Computed values

LDA (VWN) gives fluorite-type CoSi₂ (pressurized to 5 GPa) a N(E) within ~0.2 eV of E_F of 0.329 states/eV per atom and an avg. Fermi velocity v_F of 7.693 10⁵ m/s.

WC gives PbHg₂ in P6/mmm a N(E) within ~0.2 eV of E_F of 0.344 states/eV per atom and an avg. Fermi velocity v_F of 10.89 10⁵ m/s.

WC gives L12 PdCu3 in Pm-3m (+1.6% biaxial strain in the (001) plane) a N(E) within ~0.2 eV of E_F of 0.375 states/eV per atom.

DFT (PBEsol) gives fluorite-type PtGa2 in Fm-3m a N(E) within ~0.2 eV of E_F of 0.378 states/eV per atom, an avg. Fermi velocity v_F of 10.62 10⁵ m/s, a shear modulus (VRH average) of 22.80 GPa, a Hill-averaged Young's modulus of 64.61 GPa, an elastic stiffness coefficient c11 of 150.9 GPa and an elastic stiffness coefficient c12 of 119.3 GPa.

r2SCAN meta-GGA predicts that TaInS₂ in P6̄m2 has a N(E) within ~0.2 eV of E_F of 0.341 states/eV per atom and an avg. Fermi velocity v_F of 5.119 10⁵ m/s.

LAK predicts that cubic V₃Si has a N(E) within ~0.2 eV of E_F of 1.344 states/eV per atom.

RPBE gives bcc Na a N(E) within ~0.2 eV of E_F of 0.446 states/eV per atom, an avg. Fermi velocity v_F of 11.22 10⁵ m/s, an unscreened plasma energy averaged over polarisation directions of 6.049 eV and a ρ_0λ averaged over transport directions of 14.49 10⁻¹⁶ Ω m². As measured, Na (Im-3m) has a plasma energy of 5.71 eV (bcc, optical).

DFT (PBE) predicts that CoCuAl₂ in Fm3̄m has a N(E) within ~0.2 eV of E_F of 0.517 states/eV per atom and an avg. Fermi velocity v_F of 5.494 10⁵ m/s.

PBEsol+D3(BJ) gives SrLi in Pm3̄m a N(E) within ~0.2 eV of E_F of 1.066 states/eV per atom, an avg. Fermi velocity v_F of 4.489 10⁵ m/s, an unscreened plasma energy averaged over polarisation directions of 4.696 eV and a ρ_0λ averaged over transport directions of 11.76 10⁻¹⁶ Ω m².

DFT-LDA predicts that NiCuGa in P3m1 has a N(E) within ~0.2 eV of E_F of 0.542 states/eV per atom and an avg. Fermi velocity v_F of 4.917 10⁵ m/s.

DFT-LDA predicts that γ-TiAl in P4/mmm (ε_biax = +3% in the (001) plane) has a N(E) within ~0.2 eV of E_F of 0.898 states/eV per atom, an avg. Fermi velocity v_F of 3.710 10⁵ m/s, an unscreened plasma energy averaged over polarisation directions of 4.844 eV, a ħω_p,ab of 5.053 eV, a Drude plasma frequency for light polarized along c of 4.397 eV and a ρ_0λ averaged over transport directions of 8.764 10⁻¹⁶ Ω m².

revPBE gives TiMo in Pm-3m (on the lattice of TiRu) a N(E) within ~0.2 eV of E_F of 1.473 states/eV per atom, an avg. Fermi velocity v_F of 4.675 10⁵ m/s, an unscreened plasma energy averaged over polarisation directions of 9.325 eV and a ρ_0λ averaged over transport directions of 3.495 10⁻¹⁶ Ω m².

DFT (PBEsol) predicts that rock-salt TaC in Fm3̄m (pressurized to 8 GPa) has a N(E) within ~0.2 eV of E_F of 0.300 states/eV per atom, an avg. Fermi velocity v_F of 9.998 10⁵ m/s, a shear modulus (VRH average) of 242.2 GPa, a Hill-averaged Young's modulus of 599.5 GPa, an elastic stiffness coefficient c11 of 849.8 GPa and an elastic stiffness coefficient c12 of 145.9 GPa. Experimentally, TaC (B1, Fm-3m) at ambient pressure has a shear modulus of 220 GPa (300 K), a C11 of 595 GPa (single crystal, ultrasonics) and a C12 of 150 GPa (single crystal, neutron data). Experimentally, TaC (Fm-3m) at ambient pressure has a Young's modulus of 560 GPa.

DFT (PBEsol) predicts that Hf₂CO in P3̄m1 has a N(E) within ~0.2 eV of E_F of 0.242 states/eV per atom, an avg. Fermi velocity v_F of 4.107 10⁵ m/s, a shear modulus (VRH average) of 130.4 GPa, a Hill-averaged Young's modulus of 327.3 GPa, an elastic stiffness coefficient c11 of 454.3 GPa and an elastic stiffness coefficient c12 of 114.4 GPa.

DFT (PBEsol) gives AuIn2 in Fm-3m (at 4 GPa) a N(E) within ~0.2 eV of E_F of 0.324 states/eV per atom, an avg. Fermi velocity v_F of 11.78 10⁵ m/s, a shear modulus (VRH average) of 25.02 GPa, a Hill-averaged Young's modulus of 68.96 GPa, an elastic stiffness coefficient c11 of 121.4 GPa and an elastic stiffness coefficient c12 of 80.60 GPa.

WC predicts that Sr₂N in R3̄m has a N(E) within ~0.2 eV of E_F of 0.270 states/eV per atom, an avg. Fermi velocity v_F of 5.512 10⁵ m/s, an unscreened plasma energy averaged over polarisation directions of 2.697 eV, a ħω_p,ab of 3.226 eV, a Drude plasma frequency for light polarized along c of 1.007 eV and a ρ_0λ averaged over transport directions of 37.26 10⁻¹⁶ Ω m².

vdW-DF gives B2 CaTl a N(E) within ~0.2 eV of E_F of 0.543 states/eV per atom and an avg. Fermi velocity v_F of 8.805 10⁵ m/s.

DFT-LDA gives RuPdSi₂ in P4/mmm a N(E) within ~0.2 eV of E_F of 0.432 states/eV per atom and an avg. Fermi velocity v_F of 5.244 10⁵ m/s.

LAK predicts that NiAs-type PtSn (pressurized to 2 GPa) has a N(E) within ~0.2 eV of E_F of 0.346 states/eV per atom and an avg. Fermi velocity v_F of 10.24 10⁵ m/s.

TPSS gives NbZrTi₂N₄ in P4/mmm a N(E) within ~0.2 eV of E_F of 0.403 states/eV per atom.

DFT (PBE) gives W2GeSi in P-6m2 a N(E) within ~0.2 eV of E_F of 0.331 states/eV per atom and an avg. Fermi velocity v_F of 4.435 10⁵ m/s.

DFT (PBE) predicts that Hf2Pd in I4/mmm (+0.5% biaxial strain in the (001) plane) has a N(E) within ~0.2 eV of E_F of 0.613 states/eV per atom, an avg. Fermi velocity v_F of 4.747 10⁵ m/s, an energy difference ΔE with respect to the unstrained lattice of 0.477 meV/atom and a mean in-plane normal stress in the tension-positive convention of 0.856 GPa.

DFT (PBEsol) predicts that Ti₂InC MAX phase has a N(E) within ~0.2 eV of E_F of 0.306 states/eV per atom.

LDA+SOC predicts that NiCuAl₂ in P4/mmm has a N(E) within ~0.2 eV of E_F of 0.223 states/eV per atom and an avg. Fermi velocity v_F of 8.858 10⁵ m/s.

r2SCAN+rVV10 predicts that face-centered cubic Pb has a N(E) within ~0.2 eV of E_F of 0.474 states/eV per atom and an avg. Fermi velocity v_F of 14.91 10⁵ m/s.

r2SCAN meta-GGA gives RuO2 in P42/mnm (+2% biaxial strain in the (001) plane) a N(E) within ~0.2 eV of E_F of 0.551 states/eV per atom, an energy difference ΔE with respect to the unstrained lattice of 11.16 meV/atom and a mean in-plane normal stress in the tension-positive convention of 8.141 GPa.

r2SCAN meta-GGA predicts that A15 Nb₃Sb (under uniaxial strain of -3.6% in the [001] direction) (remark: doubtful) has a N(E) within ~0.2 eV of E_F of 0.428 states/eV per atom.

DFT (PBEsol) predicts that NiCu in P4/mmm (at the lattice parameters of AuCu) has a N(E) within ~0.2 eV of E_F of 1.549 states/eV per atom, an avg. Fermi velocity v_F of 2.162 10⁵ m/s, a spin polarisation of the electronic states near the Fermi level of -71.67 % and a largest local magnetic moment (spin contribution) of 0.401 Bohr magnetons.

LAK gives A15 V₃Rh a N(E) within ~0.2 eV of E_F of 0.632 states/eV per atom.

DFT (PBEsol) predicts that Hf₂VCN₂ in P3m1 has a N(E) within ~0.2 eV of E_F of 0.388 states/eV per atom, a shear modulus (VRH average) of 178.4 GPa, a Hill-averaged Young's modulus of 438.2 GPa, an elastic stiffness coefficient c11 of 490.1 GPa, an elastic stiffness coefficient c12 of 130.0 GPa and an elastic stiffness coefficient c13 of 176.6 GPa.

DFT (PBEsol) predicts that CaRh2Ge2 in I4/mmm (on the lattice of CaRh2Si2) has a N(E) within ~0.2 eV of E_F of 0.313 states/eV per atom.

DFT (PBEsol) gives BiScInN₃ in I4mm (at the lattice parameters of YScInN₃) a N(E) within ~0.2 eV of E_F of 0.093 states/eV per atom.